Simulation summary

AlAs (aluminum arsenide) (#216), S substituting for As at the Al core of a 30° Shockley partial, Burgers vector 1/6⟨112⟩, line along ⟨110⟩, glide plane (111), core structure: glide set, with its core atoms paired along the line, one defect per 16.1 Å of line by r2SCAN => distance from S to its nearest atom (in the bulk, charge +1) 2.47 Å, Löwdin charge of S (in the bulk, charge +1) -0.24 e